Within DFT-PBEsol, a lone Ru atom adsorbed on Cu(100) with both in-plane lattice constants expanded by 1.5% (remark: the same calculation in r2SCAN+rVV10 missed its lab check on metal adatoms) is found to have an atomic adsorption energy with respect to the isolated atom (negative means binding) of -4.582 eV.